First-principles data

* Si₂Sb₂O (I4/mmm), lattice fixed to that of Si₂As₂O: PBE+D3 mean density of states in a window of roughly ±0.2 eV centred on E_F 0.265 states/eV per atom
* Mn₃NiN (Pm3̄m), -1.5% strain applied along the [001] axis: PBEsol ρ 7.658 g/cm3, average distance from each atom to its closest neighbor 2.008 angstrom, distance from manganese to the closest atom in its first coordination shell 1.837 angstrom, first-shell Mn bond distance (max.) 1.872 angstrom
* ZrTi₃Se₈ (C222): r2SCAN ΔE_f -1.18 eV atom⁻¹
* Sc₂InAlO₆ (R3): PBE lowest zone-centre optic mode frequency (negative when imaginary) 155.6 cm-1
* KCuO (I4/mmm): PBEsol calculated minimum vertical band gap 1.377 eV
* WVS₄, ultrathin sheet, biaxially strained in plane by +0.8%: PBEsol average distance from each atom to its closest neighbor 2.355 angstrom, z_max − z_min of the atomic positions 3.026 angstrom, distance from tungsten to the closest atom in its first coordination shell 2.381 angstrom, first-shell W bond distance (max.) 2.394 angstrom
* PbSiGe₂ (P4̄m2), applied [100]–[001] shear of +1.5%: PET-MAD-S 1.6 (machine-learned potential) strain energy per atom 0.728 meV/atom, shearing stress (τ) 0.561 GPa
* SnSi₇C₈ (Cm), applied [001]–[010] shear of +3%: r2SCAN electron band mass 0.35 mₑ
* CsCl-type AuLi (Pm3̄m): PBEsol ρ 11.52 g/cm3, unit cell dimension a 3.086 angstrom
* Fe₃RhN (Pm3̄m): HSEsol calculated E_gap 0.00 eV
* Sr₂HfSnO₆ (I4/m), -3% uniaxial deformation along [110], cell otherwise fixed: vdW-DF (remark: doubtful) hole effective mass (harmonic mean over directions) 2.124 mₑ
* AlP (P6₃mc), lattice fixed to that of AlAs: MACE-MPA-0 (machine-learned potential) polycrystalline shear modulus in the Voigt-Reuss-Hill approximation 42.48 GPa, Hill-averaged Young's modulus 102.9 GPa, elastic stiffness coefficient c11 118.6 GPa, elastic stiffness coefficient c12 32.91 GPa, elastic stiffness coefficient c13 24.96 GPa, elastic stiffness coefficient c33 132.5 GPa
* Ba₃HfSn₂O₉ (P4/mmm): SevenNet-l3i5 (machine-learned potential) elastic stiffness coefficient c44 89.94 GPa, Poisson's ratio from the Hill-averaged bulk and shear moduli 0.236, polycrystalline P-wave velocity 6.079 km s⁻¹, speed of sound (shear waves, polycrystal) 3.572 km s⁻¹, Debye characteristic temperature from elastic data 480.8 K
* Nb₃MoO₈ (Cmmm): HSEsol calculated E_gap 0.00 eV
* HfMo₃N₄ (P3̄m1), (0001) in-plane biaxial strain of -4.5%, no out-of-plane cell relaxation: SevenNet-0 (machine-learned potential) strain energy per atom 107.8 meV/atom, average in-plane stress (σ_xx + σ_yy)/2 (tensile > 0) -44.30 GPa
* InB₅N₆ (Cm): PBEsol electron band mass 0.65 mₑ
* ZnO (P4₂/mnm), ε_biax = +2% in the (001) plane: r2SCAN electron band mass 0.20 mₑ; vs experiment: unstrained ZnO (hexagonal (C6v), P63mc): electron mass = 0.28 m_e (single crystal)
* WReSe2Te2 (P3m1): rev-vdW-DF2 mean density of states in a window of roughly ±0.2 eV centred on E_F 0.597 states/eV per atom
* CuGaSe₂ (P6₃/mmc), ε_biax = +1.5% in the (0001) plane: PBE+D3(BJ) (remark: doubtful: the gap is so narrow that the bands may be crossed or inverted) calculated E_gap 0.10 eV; vs experiment: unstrained CuGaSe2 (chalcopyrite, I-42d): band gap = 1.68 eV
* Cr2WHfN4 (P3m1), -3% biaxial strain in the (0001) plane: PBEsol (remark: doubtful) unit cell dimension a 2.727 angstrom, c-axis lattice parameter 22.20 angstrom, ρ 12.13 g/cm3, average distance from each atom to its closest neighbor 2.057 angstrom, distance from chromium to the closest atom in its first coordination shell 1.978 angstrom, first-shell Cr bond distance (max.) 2.076 angstrom
* HfO₂ (P4₂/nmc), ε_biax = +4.5% in the (001) plane: PBEsol calculated E_gap 3.68 eV; vs experiment: unstrained HfO2 (phase not stated): band gap = 5.93 eV
* CuIn4 (I4/mmm): PBE volume 23.6 Å^3/atom
* Au2CoIn (P3m1): SevenNet-l3i5 (machine-learned potential) elastic stiffness coefficient c44 15.57 GPa, Poisson's ratio from the Hill-averaged bulk and shear moduli 0.455, polycrystalline P-wave velocity 3.218 km s⁻¹, speed of sound (shear waves, polycrystal) 0.924 km s⁻¹, Debye characteristic temperature from elastic data 121.6 K
* Ga₂TeSe (R3m): PBE+D3(BJ) (remark: doubtful) ρ 5.316 g/cm3